MgHf2O5 [Cmcm] / HSE06 / calculated least direct gap: 6.44 eV / density: 7.22 g/cm³ / energy above competing phases: 25 meV/atom